{"compound": "the aqueous cleavage of the Si-N bond of Si(NH2)F2-NH2 (a cluster model of silicon nitride) by OH⁻", "system": "3 further explicit waters, etchant at 1 mol/L, associative path", "method": "r2SCAN-D4/SMD//B3LYP-D4", "remark": "this method missed its lab check; the change with temperature is unreliable; ωB97M-V's Si-N barriers are far below those from measured etch rates", "log10 of the Eyring rate per bond in s⁻¹ (80 °C, 1 mol/L of etchant)": 5.6}
{"compound": "aqueous cleavage of the Hf-O bond of Hf(OH)3-OTi(OH)3 (a cluster model of doped or mixed HfO2) by H3PO4", "system": "3 additional explicit waters, etchant concentration 1 mol/L, via initial coordination of the entering group to the metal", "method": "r2SCAN-D4/SMD//B3LYP-D4", "remark": "this method missed its lab check; the change with temperature is unreliable; the metal has fewer neighbors than in many solids, so may react far more easily than its film; the metal may hold too few waters; ωB97M-V's barriers on metals are below measured ones; forms with a further bridge, which can be much lower, were left out", "log10 of the Eyring rate per bond in s⁻¹ (80 °C, 1 mol/L of etchant)": 1.4, "log10 of the Eyring rate per bond in s⁻¹ (160 °C, 1 mol/L of etchant)": 3.3}
{"compound": "Hf–O bond-breaking step in the wet etching of HfO2 (modeled by the Hf(OH)3-OHf(OH)3 cluster) by aqueous HO2⁻ with retention of the etchant's O–O bond", "system": "3 additional explicit waters, etchant concentration 1 mol/L, via initial coordination of the entering group to the metal", "method": "PBE0-D3(BJ)/SMD//B3LYP-D4", "remark": "this method missed its lab check; the change with temperature is unreliable; the metal has fewer neighbors than in many solids, so may react far more easily than its film; the metal may hold too few waters; ωB97M-V's barriers on metals are below measured ones; forms with a further bridge, which can be much lower, were left out", "log10 of the Eyring rate per bond in s⁻¹ (80 °C, 1 mol/L of etchant)": 4.6}
{"compound": "Ge–H bond cleavage in GeH3-H by F⁻ in aqueous solution", "system": "explicit solvation by 3 extra waters, 1 molar etchant, direct channel, not via an adduct", "method": "ωB97M-V/C-PCM//B3LYP-D4", "remark": "this method missed its lab check; the change with temperature is unreliable; ωB97M-V's barriers for Ge and SiGe are far above those from measured etch rates", "log10 of the Eyring rate per bond in s⁻¹ (80 °C, 1 mol/L of etchant)": -12.9}
{"compound": "aqueous cleavage of the Ga-O bond of Ga(OH)2(H2O)-OSn(OH)3 (a cluster model of an oxide of In, Ga, Zn or Sn, such as IGZO or ITO) by OH⁻", "system": "hydrolysis in 1 M etchant with 3 extra explicit solvent waters", "method": "ωB97M-V/C-PCM//B3LYP-D4", "remark": "this method missed its lab check; the change with temperature is unreliable; the metal has fewer neighbors than in many solids, so may react far more easily than its film; the metal may hold too few waters; ωB97M-V's barriers on metals are below measured ones; forms with a further bridge, which can be much lower, were left out", "log10 of the Eyring rate per bond in s⁻¹ (80 °C, 1 mol/L of etchant)": 8.4}
{"compound": "F⁻-mediated splitting of Si(OSiH3)2(OH)-OSiH3 (SiO2 model cluster) at its Si–O bond under aqueous conditions", "system": "3 additional explicit H₂O, etchant at 1 mol L⁻¹, associative reaction path", "method": "PBE0-D3(BJ)/SMD//B3LYP-D4", "remark": "this method missed its lab check; the change with temperature is unreliable", "log10 of the Eyring rate per bond in s⁻¹ (80 °C, 1 mol/L of etchant)": -0.4}
{"compound": "Si-O bond cleavage in Si(OH)3-OH by HF in aqueous solution", "system": "3 additional explicit H₂O, etchant at 1 mol L⁻¹, associative reaction path", "method": "LC-ωPBE-D3(BJ)/SMD//B3LYP-D4", "remark": "this method missed its lab check; the change with temperature is unreliable", "log10 of the Eyring rate per bond in s⁻¹ (80 °C, 1 mol/L of etchant)": 1.1}
{"compound": "the aqueous oxidation of the Si-H bond of Si(OSiH3)(SiH3)2-H (a cluster model of silicon's native oxide) by HO2⁻", "system": "3 further explicit waters, etchant at 1 mol/L, multistep oxidation", "method": "LC-ωPBE-D3(BJ)/SMD//B3LYP-D4", "remark": "this method missed its lab check; the change with temperature is unreliable", "log10 of the Eyring rate per bond in s⁻¹ (80 °C, 1 mol/L of etchant)": -0.5}